Calculated properties

compound	system	functional	remark	result
bilayer of GaSe-type GaInS2 (S-Ga-In-S from the bottom) on ZrS2 sliding from AbC AccA to AbC BaaB stacking	stacking notation starts at the bottom, capitals mark anions, common in-plane lattice imposed on the layers	rev-vdW-DF2	not checked against measurements	in-plane lattice parameter a 3.695 Å; shift in the vacuum electrostatic potential step, Δ(V_above − V_below) -50.1 mV; out-of-plane 2D switchable polarisation (magnitude of ΔP_z/2) 0.222 pC/m; maximum restoring shear stress on sliding out of AbC AccA stacking 342 MPa
a bilayer of GaSe-type Ga2SeTe (Se-Ga-Ga-Te from the bottom) on ZrSe2 sliding from AbC AbbA to AbC BccB stacking	sites lettered from the bottom, anions in capitals, strained to a common lattice	optB86b-vdW	not checked against measurements	in-plane lattice parameter a 3.848 Å
parallel WSi2N4 bilayer sliding from AbBcBbA BcCaCcB to AbBcBbA CaAbAaC stacking	compressive normal stress of 4 GPa across the layers, letters run bottom to top, capital letters denote anions	rev-vdW-DF2	not checked against measurements	in-plane lattice parameter a constrained to the monolayer value 2.909 Å; shift in the vacuum electrostatic potential step, Δ(V_above − V_below) -526.0 mV; out-of-plane 2D switchable polarisation (magnitude of ΔP_z/2) 2.328 pC/m; τ_max for interlayer sliding 1041 MPa; monolayer C11^2D 558.6 N/m; monolayer C12^2D 156.1 N/m
bilayer of GaSe-type Ga2SSe (Se-Ga-Ga-S from the bottom) on HfS2 sliding from AbC AbbA to AbC BccB stacking	stacking notation starts at the bottom, capitals mark anions, common in-plane lattice imposed on the layers	rev-vdW-DF2	not checked against measurements	in-plane lattice parameter a 3.654 Å; shift in the vacuum electrostatic potential step, Δ(V_above − V_below) -18.9 mV; out-of-plane 2D switchable polarisation (magnitude of ΔP_z/2) 0.084 pC/m
α-In2Se3-prototype Al2Te3 bilayer (top layer fourfold side up, bottom layer fourfold side down) sliding from AbBcA BaCcB to AbBcA CbAaC	bottom-up stacking notation, uppercase anions	optB86b-vdW	not checked against measurements	in-plane lattice parameter a constrained to the monolayer value 4.090 Å; shift in the vacuum electrostatic potential step, Δ(V_above − V_below) -109.2 mV; out-of-plane 2D switchable polarisation (magnitude of ΔP_z/2) 0.484 pC/m; monolayer C11^2D 77.4 N/m; monolayer C12^2D 26.6 N/m
AbA/BcB/CaC/AbA/CaC-stacked 5-layer MoSe2	bottom-up stacking notation, uppercase anions	rev-vdW-DF2	not checked against measurements	in-plane lattice parameter a constrained to the monolayer value 3.294 Å; electrostatic potential difference (vacuum above minus vacuum below) -109.5 mV; vertical electric polarisation P_2D (upwards taken as positive) -0.970 pC/m
PtSSe on PtS2 with the Se plane at the interface (Se-Pt-S upward), sliding from AbC AbC to AbC BcA stacking	stacking notation starts at the bottom, capitals mark anions, common in-plane lattice imposed on the layers	optB86b-vdW	not checked against measurements	in-plane lattice parameter a 3.582 Å; shift in the vacuum electrostatic potential step, Δ(V_above − V_below) -72.6 mV; out-of-plane 2D switchable polarisation (magnitude of ΔP_z/2) 0.321 pC/m
an α-In2Se3-type monolayer of AlGaTe3 (Te-Al-Te-Ga-Te from the bottom)	relaxed from a polar start, fourfold metal below and sixfold above	r²SCAN+rVV10	the polar form is unstable; another form is lower than the polar one	in-plane lattice parameter a 4.097 Å
5-layer stack of H-MoTe2 in AbA BcB CaC AbA CaC stacking	bottom-up stacking notation, uppercase anions	optB86b-vdW	not checked against measurements	in-plane lattice parameter a constrained to the monolayer value 3.518 Å; electrostatic potential difference (vacuum above minus vacuum below) -115.1 mV; vertical electric polarisation P_2D (upwards taken as positive) -1.019 pC/m
3-layer stack of α-In2Se3 (fourfold side down) in AbBcA CaAbC BcCaB stacking	bottom-up stacking notation, uppercase anions	optB86b-vdW	not checked against measurements	in-plane lattice parameter a constrained to the monolayer value 4.047 Å
an antiparallel bilayer of GaSe-type AlSe on SnS2 sliding from AbC AccA to AbC BaaB stacking	sites lettered from the bottom, anions in capitals, strained to a common lattice	rev-vdW-DF2	not checked against measurements	in-plane lattice parameter a 3.716 Å; shift in the vacuum electrostatic potential step, Δ(V_above − V_below) -75.8 mV; out-of-plane 2D switchable polarisation (magnitude of ΔP_z/2) 0.336 pC/m
a 6-layer stack of MoS2 in AbA CaC AbA BcB CaC AbA stacking	sites lettered from the bottom, anions in capitals	optB86b-vdW	not checked against measurements	in-plane lattice parameter a constrained to the monolayer value 3.161 Å; electrostatic potential difference (vacuum above minus vacuum below) -178.3 mV; vertical electric polarisation P_2D (upwards taken as positive) -1.579 pC/m
a parallel bilayer of MgBr2 on HfSe2 sliding from AbC AbC to AbC BcA stacking	sites lettered from the bottom, anions in capitals, strained to a common lattice	optB86b-vdW	not checked against measurements	in-plane lattice parameter a 3.763 Å; shift in the vacuum electrostatic potential step, Δ(V_above − V_below) -51.1 mV; out-of-plane 2D switchable polarisation (magnitude of ΔP_z/2) 0.226 pC/m
bilayer of GaSe-type Ga2SSe (S-Ga-Ga-Se from the bottom) on H-MoTe2 sliding from AbA BaaB to AbA CbbC stacking	stacking notation starts at the bottom, capitals mark anions, common in-plane lattice imposed on the layers	optB86b-vdW	not checked against measurements	in-plane lattice parameter a 3.596 Å; shift in the vacuum electrostatic potential step, Δ(V_above − V_below) 0.2 mV; out-of-plane 2D switchable polarisation (magnitude of ΔP_z/2) 0.001 pC/m
bilayer of α-In2Se3-type Ga2Te3 (fourfold side up) on α-In2Se3-type Ga2Te3 (fourfold side down) sliding from AbBcA BcAaB to AbBcA CaBbC stacking	bottom-up stacking notation, uppercase anions	DFT-LDA	not checked against measurements; a layer's own planes slip at some shifts, so it may keep its form only by symmetry	in-plane lattice parameter a constrained to the monolayer value 4.038 Å
bilayer of MoSSe (S-Mo-Se from the bottom) on MoSSe (Se-Mo-S from the bottom) sliding from AbA BcB to AbA CaC stacking	biaxial strain ε = +2%, site order: bottom to top, uppercase = anion	DFT-LDA	not checked against measurements	lattice constant (fixed at the monolayer value under this strain) 3.245 Å; shift in the vacuum electrostatic potential step, Δ(V_above − V_below) 215.7 mV; out-of-plane 2D switchable polarisation (magnitude of ΔP_z/2) 0.955 pC/m; energy barrier to lateral sliding of the layers 22.56 meV per unit cell; sliding energy barrier per unit area 2.474 meV/Å^2; τ_max for interlayer sliding 675 MPa
bilayer MgBr2 in antiparallel alignment as it slides from the AbC AcB to the AbC BaC configuration	bottom-up stacking notation, uppercase anions	rev-vdW-DF2	not checked against measurements	in-plane lattice parameter a constrained to the monolayer value 3.833 Å; shift in the vacuum electrostatic potential step, Δ(V_above − V_below) 3.5 mV; out-of-plane 2D switchable polarisation (magnitude of ΔP_z/2) 0.016 pC/m; monolayer C11^2D 36.8 N/m; monolayer C12^2D 9.2 N/m
parallel GaSe bilayer along the AbbA BccB → AbbA CaaC sliding path	biaxial strain ε = -4%, site order: bottom to top, uppercase = anion	rev-vdW-DF2	not checked against measurements	lattice constant (fixed at the monolayer value under this strain) 3.631 Å; shift in the vacuum electrostatic potential step, Δ(V_above − V_below) 43.4 mV; out-of-plane 2D switchable polarisation (magnitude of ΔP_z/2) 0.192 pC/m; monolayer C11^2D 95.5 N/m; monolayer C12^2D 27.5 N/m
a bilayer of α-In2Se3-type In2S3 (fourfold side down) on α-In2Se3-type In2S3 (fourfold side up) sliding from AcBbA BcCaB to AcBbA CaAbC stacking	at -2% biaxial strain, sites lettered from the bottom, anions in capitals	optB86b-vdW	not checked against measurements; a layer's own planes slip at some shifts, so it may keep its form only by symmetry	lattice constant (fixed at the monolayer value under this strain) 3.805 Å; shift in the vacuum electrostatic potential step, Δ(V_above − V_below) -0.7 mV; out-of-plane 2D switchable polarisation (magnitude of ΔP_z/2) 0.003 pC/m; τ_max for interlayer sliding 322 MPa
antiparallel bilayer of CdI2-type ZnBr2 on HfSe2 sliding from AbC AcB to AbC BaC stacking	stacking notation starts at the bottom, capitals mark anions, common in-plane lattice imposed on the layers	optB86b-vdW	not checked against measurements	in-plane lattice parameter a 3.731 Å; shift in the vacuum electrostatic potential step, Δ(V_above − V_below) -69.0 mV; out-of-plane 2D switchable polarisation (magnitude of ΔP_z/2) 0.306 pC/m
SnSSe on SnS2 with the Se plane at the interface (Se-Sn-S upward), sliding from AbC AbC to AbC BcA stacking	stacking notation starts at the bottom, capitals mark anions, common in-plane lattice imposed on the layers	optB86b-vdW	not checked against measurements	in-plane lattice parameter a 3.709 Å; shift in the vacuum electrostatic potential step, Δ(V_above − V_below) -76.0 mV; out-of-plane 2D switchable polarisation (magnitude of ΔP_z/2) 0.336 pC/m
a parallel bilayer of H-WTe2 on GaS sliding from AbbA BcB to AbbA CaC stacking	sites lettered from the bottom, anions in capitals, strained to a common lattice	r²SCAN+rVV10	not checked against measurements	in-plane lattice parameter a 3.559 Å; ε_biax(GaS layer) -0.49 %; biaxial strain of the H-WTe2 layer 0.51 %; shift in the vacuum electrostatic potential step, Δ(V_above − V_below) 53.3 mV; out-of-plane 2D switchable polarisation (magnitude of ΔP_z/2) 0.236 pC/m; interlayer binding energy (in AbbA CaC stacking) 18.17 meV/Å²
parallel bilayer of H-WTe2 on SnS2 sliding from AbC AbA to AbC BcB stacking	stacking notation starts at the bottom, capitals mark anions, common in-plane lattice imposed on the layers	optB86b-vdW	not checked against measurements	in-plane lattice parameter a 3.591 Å
parallel GaS bilayer along the AbbA BccB → AbbA CaaC sliding path	compressive normal stress of 8 GPa across the layers, letters run bottom to top, capital letters denote anions	optB86b-vdW	not checked against measurements	in-plane lattice parameter a constrained to the monolayer value 3.592 Å; shift in the vacuum electrostatic potential step, Δ(V_above − V_below) 89.7 mV; out-of-plane 2D switchable polarisation (magnitude of ΔP_z/2) 0.397 pC/m; τ_max for interlayer sliding 1578 MPa; monolayer C11^2D 86.4 N/m; monolayer C12^2D 20.1 N/m